Calculated properties

With PBEsol, we obtain for a (100)-oriented CaMgCu surface (Pbcm) (17.1-Å-thick slab) an average DOS within approximately ±0.2 eV of the Fermi level of 0.602 states/eV per atom.

With DD-r2SCANH, we obtain for a selenium dopant on a sulfur site in BaAgSF (P4/nmm) (1 of 8 replaced) a calculated width of the largest electronic gap close to EF of 3.237 eV and a calculated energy gap between occupied and unoccupied states of 3.237 eV.

With PET-OMat-S (machine-learned potential), we obtain for MnPtCu2 (I4/mmm) (remark: without LO-TO splitting) a highest Γ-point phonon frequency of 227 cm-1.

With HISS, we obtain for a (100)-oriented YCuOSe surface (P4/nmm) (3.8-Å-thick slab) an IP of 5.02 eV.